First-principles data

## PtRh₂V (P4/mmm)
DFT (r2SCAN) results
density ρ: 13.54 g/cm³
ΔE vs. competing phases: -3 meV/atom
cohesive energy (E_coh): 5.78 eV atom⁻¹
electronic density of states at the Fermi level N(EF): 0.82 per eV per atom

## MgIn2S4 (Fd-3m)
DFT (r2SCAN) results
enthalpy of formation: -1.05 eV atom⁻¹

## Mg₂NNbO₅Ti (-113) (P-1)
DFT (r2SCAN) results
ionisation energy: 6.23 eV

## O₃Zr₅ (P-3c1)
DFT (r2SCAN) results
enthalpy of formation: -2.18 eV atom⁻¹

## BeGa₂N₄Si (P3m1)
DFT (r2SCAN) results
density ρ: 4.77 g/cm³
ΔE vs. competing phases: 240 meV/atom
cohesive energy (E_coh): 4.95 eV atom⁻¹

## Pd₄Sb₄TiY₃ (P-43m), double counting: fixed, bands: pbesol, kelvin: 600
PBEsol+DMFT at 600 K with a fixed double counting, paramagnetic results
Eg (DMFT, paramagnetic): 0.0 eV
m*/m_band (DMFT): 1.27
γ per formula unit (DMFT): 21.3 mJ/(mol K²)
largest dynamically screened local magnetic moment along a single axis in the paramagnetic phase (DMFT): 0.62 Bohr magnetons
maximum DMFT instantaneous local moment √⟨m_z²⟩: 1.68 Bohr magnetons

## MnZrO3 (R-3)
r2SCAN+U results
bulk modulus K: 156 GPa

## Hf₃K₅Te₁₄Ti₄ (P-3m1), double counting: fixed, bands: r2scan, kelvin: 600
r2SCAN+DMFT at 600 K with a fixed double counting results
minimum of the magnetic-ion character at the VBM and at the CBM (DMFT, 0 if gapless or if the gap is set by a wide band): 0.00 %

## CaO₆P₂Ti (P2₁)
r2SCAN+U results
density ρ: 3.17 g/cm³
ΔE vs. competing phases: 75 meV/atom

## AuCd₂NaS₄ (Cmmm)
r2SCANh results
magnetic moment: 0.00 μ_B/atom

## BCuO₂ (I-4)
DFT (r2SCAN) results
magnetic moment: 0.00 μ_B/atom

## N₃Nb₂ (Fddd)
DFT (r2SCAN) results
density ρ: 6.23 g/cm³
ΔE vs. competing phases: 111 meV/atom
cohesive energy (E_coh): 6.48 eV atom⁻¹
electronic density of states at the Fermi level N(EF): 0.30 per eV per atom

## CuRh₄Te₃ (Pbam)
a learned potential, on a structure that the potential relaxed and DFT didn't results
volume after relaxation with a machine-learning interatomic potential instead of DFT: 16.98 Å³ per atom
ΔEf with both energy and relaxation from an ML potential instead of DFT: -0.098 eV atom⁻¹
ΔE_MLIP vs. competing phases (MLIP-relaxed, not DFT-relaxed): 203 meV/atom

## Mn₃P (Pm-3m)
DFT (r2SCAN) results
noncollinear stabilization energy relative to the most stable collinear configuration: 109.2 meV per magnetic atom
energy gain of noncollinear order at fixed geometry: 112.9 meV per magnetic atom
energy gain of noncoplanar order over the lowest coplanar or collinear state: 0.0 meV per magnetic atom
stabilization energy of the most stable spin configuration found, collinear or not, relative to the trial's own configuration: 109.2 meV per magnetic atom
stabilization energy of the lowest collinear or noncollinear state relative to the ferromagnet: 182 meV per magnetic atom

## CaReSiO5 (C2/c)
DFT (r2SCAN) results
magnetic moment: 0.00 μ_B/atom

## Ir₅ReRu₂ (P4/mmm)
DFT (r2SCAN) results
volume: 14.1 Å³ per atom